DFT results

CdPbGeO5 [C2/c, #15] by r2SCAN → electron band mass 0.24 m₀
YSbO4 [C2/c, #15] by r2SCAN → electron band mass 0.43 m₀
BiSmNa2S4 [P2/m, #10] by r2SCAN → electron band mass 0.42 m₀
PaCrSiO6 [P-31c, #163] by r2SCAN+U → electron band mass 4.50 m₀
SnCd2Br6 [C2/m, #12] by r2SCAN+rVV10 → electron band mass 0.57 m₀
Sn3Mn2O8 [C2/m, #12] by r2SCAN+U → electron band mass 0.31 m₀
VGaSc2O6 [R3, #146] by r2SCAN+U → electron band mass 21.00 m₀
leningradite (V2Cu3PbO8Cl2) by r2SCAN → electron band mass 5.40 m₀
C4H6N2O3 [P2_12_12_1, #19] by r2SCAN+rVV10 → electron band mass 9.10 m₀
Tl3CrSb2Se6 [C2/m] by r2SCAN+rVV10 → electron band mass 0.39 m₀
AlTeBr [C2/m, #12] by r2SCAN+rVV10 → electron band mass 0.36 m₀
IrHg2F8 [C2/m, #12] by r2SCAN → electron band mass 27.00 m₀